First-principles data

Co3 W1 [R3̄m], on the lattice of NbCo3
functional: PBEsol
magnetic moment: 0.19 μB/atom

C₁₂H₁₂Br₂Cl₂CuN₂ [P1̄], +3% biaxial strain in the (001) plane, other dimensions held
functional: N12-SX
magnetic moment: 0.03 μB/atom

Cr1 Cu2 Ge1 Se4 [I4̄2m]
functional: r2SCAN
magnetic moment: 0.50 μB/atom

Ag3 Au1 Co3 Rh1 [P4̄m2]
functional: r2SCAN
remark: doubtful: it relaxed to a cell whose proportions differ from the given one's by over 8%
magnetic moment: 0.85 μB/atom

Co1 Ir9 Ru2 [P4/mmm]
functional: MS1
remark: doubtful
magnetic moment: 0.14 μB/atom

Cs1 Fe1 I3 [P6₃/mmc], spins alternating (0001) planes
functional: HISS
magnetic moment: 0.00 μB/atom

CrAu4 [C2/m]
functional: PBEsol
magnetic moment: 0.00 μB/atom

Co1 Fe1 Zn1 [P6₃/mmc]
functional: r2SCAN
magnetic moment: 1.36 μB/atom

C1 Li1 Ni3 [Pm3̄m]
functional: LDA
magnetic moment: 0.00 μB/atom

Co1 Ni1 [P3̄m1]
functional: PBEsol+SOC
magnetic moment: 1.13 μB/atom
experiment: Co1 Ni1 (Fm-3m): saturation moment per atom = 1.2 μB (extrapolated to 0 K and infinite field, magnetic induction)

Cs2 F6 K1 Ti1 [Fm3̄m], -2.25% biaxial strain in the (111) plane
functional: rSCAN
magnetic moment: 0.10 μB/atom

Ag2 F6 U1 [P6̄2m]
functional: HSE06
magnetic moment: 0.22 μB/atom

Cr1 Mo1 Pt6 [P4/mmm], +1% biaxial strain in the (100) plane
functional: PBEsol
magnetic moment: 0.53 μB/atom

O1 Ti1 Y3 [Pm3̄m], on the lattice of Y3ZrO
functional: LAK
magnetic moment: 0.67 μB/atom

RuNi6Cu5 [Immm]
functional: TM
magnetic moment: 0.25 μB/atom

Ca1 Cr1 Mo1 O6 [Cm]
functional: r2SCAN
magnetic moment: 0.22 μB/atom